Calculated properties

| compound | symmetry | system | method | remark | average rate of phonon scattering by defects at 2 THz [ns⁻¹] | average rate of phonon scattering by defects at 3 THz [ns⁻¹] | average rate of phonon scattering by defects at 4 THz [ns⁻¹] | average rate of phonon scattering by defects at 6 THz [ns⁻¹] | average rate of phonon scattering by defects at 8 THz [ns⁻¹] | average rate of phonon scattering by defects at 12 THz [ns⁻¹] |
|---|---|---|---|---|---|---|---|---|---|---|
| 4H-SiC | P63mc | La on Si's site, 4H polytype, quasi-cubic (k) Si site, neutral, 1 unpaired electron, 1e20 defects/cm³ | r²SCAN + T-matrix and Boltzmann transport | this method missed its lab check; leaves out scattering by the defect's spin or reorientation | 22 | 320 | 99 | 59 | 98 | 100 |